Q: What does r2SCAN + T-matrix and Boltzmann transport give for Co on Ga's site in zinc-blende GaSb (F-43m) (charge -1, 3 unpaired electrons, no free-carrier scattering, 1e20 defects/cm³) (remark: this method missed its lab check on dopants that give free carriers; the defect's scattering is probably a little low; leaves out scattering by the defect's spin or reorientation)?
A: The reduction of the lattice thermal conductivity at 300 K is 19 % and the added thermal resistivity at 300 K is 6.4 m K/kW.

Q: What does DD-PBE0 on HSE06 geometries give for a S–Ba defect pair (S_{O}–Ba_{Hf}) in monoclinic hafnium(IV) oxide (P2_1/c) (charge -1, spin 1/2, on the O site with 3 Hf at a mean 2.08 Å, about C1 symmetry, nucleus: Hf with 7 O at 2.05 to 2.24 Å and 1 S at 2.71 Å, 2.71 Å from the atom with the most spin) (remark: this charge is never the stable one; the isotropic part lacks core polarization)?
A: The isotropic ¹⁷⁷Hf hyperfine coupling a is -11.2 MHz and the axial ¹⁷⁷Hf hyperfine coupling b (A∥ = a + 2b) is 0.31 MHz.

Q: What does r2SCAN+rVV10 give for one CH4 molecule in a-SiC:H with 42 at.% H (modeled as Si40C44H60) (at one cell's bottleneck, in a ring of 9 Si and 9 C atoms, centred 1.29 Å from the nearest atom of the undisturbed glass, closest contact H to H 1.69 Å, at the transition state) (remark: the glass is a bond-switching model)?
A: The Bader charge of the molecule is -0.02 e, the longest bond length in the molecule is 1.090 Å, the largest displacement of an atom of the glass is 1.49 Å and the strain energy of the glass is 1.27 eV.

Task: estimate the PBEsol (partly with r2SCAN force constants) + T-matrix and Boltzmann transport result for a Pt interstitial defect (Pt_{i}) in 4H-carborundum (P6_3mc) (4H polytype, neutral charge state, directionally averaged) (remark: the same calculation in r2SCAN missed its lab check; from a small supercell, whose images affect the defect strongly).
Answer: threshold defect concentration (lowering the lattice thermal conductivity at 300 K by 10%) 8.3e+17 cm⁻³ and threshold defect concentration (lowering the lattice thermal conductivity at 300 K by 50%) 1.5e+19 cm⁻³

Task: estimate the rev-vdW-DF2 result for the band of the O-H stretch of OH bonded to Y (one mode per cell) at the reacting site before the step Y-O-H* + HfCl4 → Y-O-HfCl3* + HCl (earlier: YCp3 binds at O-H and loses Cp as CpH, then H2O replaces the grafted group's Cp with OH, releasing CpH (twice)) on α-cristobalite SiO2(101) with 4.9 single silanols per nm² (1.6 nm² cell) (remark: one OH had gained or lost an atom beforehand, which the equation doesn't show).
Answer: mean length of the stretching bonds 0.964 Å

Q: What does r²SCAN give for a Zn atom (neighbours O at 1.95, 1.98, 1.99 and 2.09 Å; nearest metal Zn at 2.81 Å; 2.42 Å from the defect) at interstitial H (charge +1; as a hydroxyl; nearest metals Zn at 2.4 Å, Zn at 2.5 Å, Zn at 2.5 Å, Zn at 2.6 Å and Zn at 2.6 Å) in a-GaZnO (Ga:Zn = 1:5) (remark: such values missed their lab check; a learned potential made the glass)?
A: The quadrupole coupling C_Q of ⁶⁷Zn is 23.3 MHz and the field-gradient asymmetry η is 0.50.

Q: What does harmonic transition-state theory on RPBE//rev-vdW-DF2 give for the elementary step CHCHCH* + * → C2H2* + CH* on Co(0001) (remark: the saddle has no imaginary mode on a rigid slab; DFT didn't follow the whole path)?
A: The log10 of the forward rate constant in s⁻¹ (200 °C) is 5.6, the log10 of the forward rate constant in s⁻¹ (300 °C) is 6.9, the log10 of the forward rate constant in s⁻¹ (400 °C) is 7.9 and the log10 of the backward rate constant in s⁻¹ (300 °C, per site at unit coverages) is 4.2.

Q: What does LAK on r2SCAN geometries give for a Zn atom (bonded to 4 O; 2.70 Å from the defect) at an O vacancy with one H 2.2 Å away (charge -1; as H on metal; the missing O was bonded to 2 In and 1 Zn; the metals nearest to the vacant site are Zn at 1.7 Å, In at 1.7 Å, In at 1.9 Å, Zn at 3.1 Å and Zn at 3.5 Å) in amorphous In-Zn oxide (In:Zn = 1:1) (remark: such values missed their lab check; a learned potential made the glass; it may ionize in a larger cell; metals trap two of the electrons, and in HSE06 such forms are almost never as stable as charge +1)?
A: The quadrupole coupling C_Q of ⁶⁷Zn is -17.1 MHz.

Task: estimate the r²SCAN result for Ta diffusion along the Σ7 (21-30)[0001] symmetric tilt grain boundary in hcp Ru (remark: this method missed its lab check; may depend on the cell's width).
Answer: activation energy including any defect formation (along [0001]) 3.42 eV, activation energy in the easiest direction minus the bulk's -1.68 eV and activation energy in the easiest direction minus the bulk's, plus the segregation energy -2.70 eV

Task: estimate the rev-vdW-DF2 result for the transition state for diffusion of F into the Al-terminated θ-CuAl2(001) surface (5.5 atoms of F per nm² adsorbed (4 per cell), weakest-bound atom between its most favourable site at most 2.15 Å below the surface and its most favourable site 2.15–5 Å below, the others remaining on the surface).
Answer: height of F above the clean surface's top atoms -0.33 Å, distance from F to the nearest Al 1.90 Å, distance from F to the nearest other F of the layer 2.69 Å and Bader charge of F -1.08 e

Q: What does transition-state theory on r2SCAN+rVV10 give for an isolated Re atom adsorbed on the clean α-Al2O3(0001) surface (remark: this method missed its lab check on barriers)?
A: The rate per path of hopping in the easiest direction (25 °C) is 1.4e+08 s⁻¹, the rate per path of hopping in the easiest direction (100 °C) is 8.9e+08 s⁻¹, the rate per path of hopping in the easiest direction (250 °C) is 7.5e+09 s⁻¹ and the rate per path of hopping in the easiest direction (400 °C) is 2.5e+10 s⁻¹.

Q: What does binary-encounter-Bethe (BEB) theory on G0W0 levels//ωB97X-D3(BJ) give for gaseous nPr (name: propyl radical) (remark: this method missed its lab check)?
A: The peak total electron-impact ionization cross section is 8.96 Å².

Task: estimate the PBEsol + non-self-consistent spin-orbit coupling on rescaled r2SCAN geometries result for a free-standing 0.72 nm thick (0001) film of TaN (P-6m2) (5 atomic layers, both faces Ta-terminated, with 6.7 H atoms/nm² adsorbed in an ordered layer on the top face, 300 K, current along [1-100]) (remark: not checked against measurements; functionals differ widely on its moments).
Answer: ballistic conductance per width 4.44 G₀/nm, ballistic conductance per cross-sectional area 0.479 ×10¹⁵ S/m², ratio to the bulk's ballistic conductance per area 25.3, ratio to the bulk's conductivity (at the same constant relaxation time) 24.5 and ratio to the clean film's ballistic conductance (along the same crystal direction) 0.551

Q: What does HSE06 give for arsenic occupying an indium lattice site near the interface of HfO2 on In-terminated InAs(001) (3.5 Å into the InAs from interface 2, the lower cation-terminated (001) face of InAs against HfO2, at a site bonded to 4 As) (remark: one site in one model)?
A: The net spin moment (charge state 0) is 0.00 μB, the length of the As atom's shortest bond, to As (charge state 0) is 2.551 Å and the intrinsic atomic orbital (IAO) charge of the As atom (charge state 0) is 0.23 e.

Q: What does r2SCAN+rVV10 give for the etch step CF3I(g) → CF3 (on 1 O and 1 Zr) + I (on 2 Zr), with the surface's O-Zr formed (CF3I breaking its C-I bond) on ZrO2(001) (monoclinic phase, bare surface) (1.07 nm² supercell) (remark: the surface is metastable, as it has a lower form)?
A: The I-C distance at the transition state (a bond that the reaction breaks) is 2.59 Å and the lower bound on the transition state's imaginary frequency is 271 cm-1.

Q: What does HISS give for Ag incorporated on the Al sublattice (Ag_{Al}) in wurtzite aluminium nitride (total spin moment of 2 μB in the 0 charge state and 1 μB in the -1 charge state) (remark: such values missed their lab check)?
A: The vertical emission energy if radiative (electron capture at charge 0) is 3.98 eV, the vertical photoionization energy (electron release from charge -1) is 5.11 eV, the vertical emission energy if radiative (hole capture at charge -1) is 1.51 eV and the vertical photoionization energy (hole release from charge 0) is 2.64 eV.

Q: What does LAK on r2SCAN geometries give for an O atom (bonded to 1 In and 2 Ga; 2.96 Å from the defect) at an O vacancy holding one H (charge +1; as H on metal; the missing O was bonded to 1 In and 2 Ga; nearest metals Ga at 1.9 Å, In at 2.2 Å, Ga at 2.4 Å, Ga at 2.9 Å and Ga at 3.5 Å) in a-InGaO (In:Ga = 1:1) (remark: such values missed their lab check; a learned potential made the glass)?
A: The quadrupole coupling C_Q of ¹⁷O is 4.79 MHz.

Q: What does HISS give for Pd incorporated on the Ga sublattice (Pd_{Ga}) in beta-gallium sesquioxide (6-fold O-coordinated Ga site, mean distance 2.00 Å, total magnetic moment 0 μB for q = +1 and 1 μB for q = 0)?
A: The mass-weighted displacement ΔQ between the charge states (+1/0) is 2.00 amu^½ Å and the largest displacement of an atom between the charge states (+1/0) is 0.23 Å.

Task: estimate the r2SCAN+rVV10 result for the reaction SiH2CH3* + H* → SiH2* + CH4(g) (elimination from an adsorbed fragment; the group's CH3 leaves with the other site's H) at the two atoms of one dimer (Ge-SiH2CH3 and Ge-H) on otherwise hydrogen-terminated Ge(001) 2x1 surface (2.56 nm² supercell) (remark: not checked against measurements).
Answer: reaction energy (to the separated products, at the best site found) 0.96 eV

Q: What does HSE06 give for Pt incorporated on the Pb sublattice (Pt_{Pb}) in tetragonal perovskite lead(II) titanate (remark: spin-orbit coupling matters here, and is left out; less sure for a partly filled d or f shell; the host's gap is unsure)?
A: The transition level above valence band (+1/0) is 0.22 eV and the transition level below conduction band (+1/0) is 2.89 eV.

Q: What does rev-vdW-DF2 give for atomic Si adsorbed on Co/Si-terminated CoSi2(110) (remark: this method missed its lab check)?
A: The formation energy (against SiH4(g) and H2(g)) is -0.22 eV.

Q: What does r2SCAN+rVV10 give for wurtzite ZnO alloyed with Na and Al at 4.17% and 4.17% of the cation sites, respectively (zero external stress, single Zn44Na2Al2O48 SQS cell, concerted ferroelectric switching via layered hexagonal geometry) (remark: not checked against measurements)?
A: The switching barrier is 95.5 meV per formula unit, the energy of the reversed state relative to the start, with the dopants left in place is 1.4 meV per formula unit and the spontaneous polarization (half the charge switched along c) is 85.1 μC/cm².

Task: estimate the GGA-PBEsol result for the band of the Si-N stretch of NH2 bonded to Si (mixed with the motion of the slab's own bonds; one mode per cell) at the reacting site before the step N-H* + B2H6 → N-B2H5* + H2 on β-Si3N4(0001) with 6.0 NH2 and 6.0 NH per nm² (1.5 nm² cell) (remark: not checked against measurements; rough, from few k-points).
Answer: infrared intensity (per cell, summed over both in-plane directions) 160 km/mol

Q: What does r²SCAN give for an O atom (bonded to 2 In and 1 Ga; 3.88 Å from the defect) at interstitial H (charge +1; as a hydroxyl; nearest metals In at 2.5 Å, In at 2.6 Å, In at 2.6 Å, In at 2.7 Å and In at 3.2 Å) in amorphous In-Ga-Zn-O (In:Ga:Zn = 10:1:1) (remark: such values missed their lab check; a learned potential made the glass)?
A: The quadrupole coupling C_Q of ¹⁷O is 4.11 MHz and the field-gradient asymmetry η is 0.57.

Task: estimate the r2SCAN+rVV10 result for one triplet O2 molecule in TiSi2O6 glass (at one cell's bottleneck, in a ring of 3 Ti, 4 Si and 7 O atoms, centred 2.33 Å from the nearest atom of the undisturbed glass, closest contact O to O 2.46 Å) (remark: a learned potential made the glass; the search can miss sites where the gas takes an electron or reacts).
Answer: length of the hop over the barrier 5.9 Å, largest net move of an atom of the glass in the hop over the barrier 0.7 Å, barrier of that single hop from its shallower side (at coarser settings) 0.62 eV and barrier of that single hop from its deeper side (at coarser settings) 0.71 eV

Q: What does r2SCAN+rVV10 give for the reaction NiBr2* → NiBr2(g) at the added Ni atom (originally bonded to 4 Cl) on (10-14) NiCl2 with one additional NiCl2 unit (1.44 nm² supercell) (remark: not checked against measurements)?
A: The desorption energy of the etch product is 1.52 eV.

Q: What does r²SCAN give for an O vacancy with added NH near the a-HfO2/a-In3GaZn2O8 interface (within non-crystalline In3GaZn2O8, 0.5 Å from interface no. 1) (remark: one site in one model; a metastable level in HSE06; the glass itself may hold the carrier; the passivant doesn't stay bonded at the defect; includes a wider rearrangement of the stack; its depth differs with its charge; the same calculation in HSE06 missed its lab check)?
A: The transition level above valence band of amorphous In3GaZn2O8 (+2/+1) is 0.24 eV.

Task: estimate the one-shot HSE06 on r2SCAN+rVV10 orbitals and geometries result for a free-standing ZrO2 slab (parent phase: monoclinic P21/c, orientation: (-111), cation layers: 6) (2 H2O adsorbed per face, 2 Al for Zr and 1 O vacancy per 44 Å² cell, dopants in the outermost cation layer) (remark: the same calculation in r2SCAN+rVV10 missed its lab check; includes a lasting rearrangement of the host).
Answer: segregation energy from the film's middle (negative if favorable) -1.056 eV per Al

Q: What does r2SCAN+rVV10//rev-vdW-DF2 give for the reaction SiCl2CH3* → CH3* + SiCl2* on W(110) (remark: not checked against measurements)?
A: The reaction energy (each species adsorbed separately) is -0.20 eV.

Task: estimate the HSE06 on r2SCAN geometries result for a Zn atom (neighbours O at 1.93, 1.94, 2.01 and 2.05 Å; nearest metal Zn at 2.85 Å; 2.39 Å from the defect) at interstitial H (charge +1; as a hydroxyl; nearest metals Zn at 2.4 Å, Zn at 2.4 Å, Zn at 2.5 Å, Zn at 2.6 Å and In at 2.8 Å) in a-InZnO (In:Zn = 1:2) (remark: such values missed their lab check; a learned potential made the glass; the sign means little, as η is near 1).
Answer: quadrupole coupling C_Q of ⁶⁷Zn -24.1 MHz and field-gradient asymmetry η 0.88

Q: What does r2SCAN on r2SCAN+rVV10 geometries give for an F atom (in F5W; bonded to W, and to Si of the surface) of reacted WF6 (split into F5W (on Ge and Si) and F (on Si)) on clean Si0.5Ge0.5(100)-p(2×2) with buckled dimers (areal coverage of 0.82 per square nanometer) (remark: one random arrangement of the alloy; other products may be lower; less sure, as electrons probably drifted into a level that the hole pulls down)?
A: The Bader charge of F (with the core hole, counting its charge) is -0.09 e and the adsorbate's gain of Bader electrons with the core hole (which overstates the charge transfer) is 0.32.

Task: estimate the r2SCAN+rVV10 on rescaled rev-vdW-DF2 geometries result for atomic C on the TiN(100) surface (1.4 C atoms/nm², most stable site) (remark: the same calculation in rev-vdW-DF2 missed its lab check on pure metals; run without spin, though it may be magnetic).
Answer: adsorption energy (C taken from gaseous CH4 minus 2 H2, negative if exothermic) 3.53 eV